DFT results

## bare (111) slab of bixbyite-phase In$_2$O$_3$, I atom (in H2ISi; bonded to Si) of reacted SiH2I2 (split into H2ISi (on O) and I (on In)), coverage 0.56 per nm²
r2SCAN on r2SCAN+rVV10 geometries results
remark: other products may be lower
Q$_{Bader}$ of I (ground state): -0.57 e
atoms-in-molecules (AIM) charge on I with the core vacancy present and its charge counted: 0.09 e
number of electrons gained by the adsorbate on core-hole formation from Bader analysis, which overestimates the charge transfer: 0.20

## hydroxylated monoclinic HfO$_2$($\bar{1}$11) surface (2.3 terminal OH/nm², 2.3 bridging OH/nm²), I atom (bonded to Si, and to Hf of the surface) of intact adsorbed SiI4, coverage 0.76 per nm²
r2SCAN on r2SCAN+rVV10 geometries results
remark: partly dissociated, with a bond stretched by over 18%; at best metastable, as a reacted form is lower
Q$_{Bader}$ of I (ground state): -0.51 e
atoms-in-molecules (AIM) charge on I with the core vacancy present and its charge counted: 0.08 e
number of electrons gained by the adsorbate on core-hole formation from Bader analysis, which overestimates the charge transfer: 0.16

## clean Si$_{0.5}$Ge$_{0.5}$(100)-p(2×2) with buckled dimers, I atom (bonded to Si) of intact adsorbed SiH2I2, coverage 0.82 per nm²
r2SCAN on r2SCAN+rVV10 geometries results
remark: one random arrangement of the alloy; at best metastable, as a reacted form is lower; less sure, as electrons probably drifted into a level that the hole pulls down
atoms-in-molecules (AIM) charge on I with the core vacancy present and its charge counted: 0.10 e
number of electrons gained by the adsorbate on core-hole formation from Bader analysis, which overestimates the charge transfer: 0.31

## Si1 Ti1 (No. 62), I$_{\mathrm{i}}$ diffusion, at rest I takes a site of Si and pushes that atom out, at the highest saddle for diffusion in three dimensions, I next to 3 Si and 4 Ti, host Ti displaced off the lattice sites
DFT (r2SCAN) results
Bader charge on I: -0.91 e
V$_{Bader}$(I): 22.4 Å³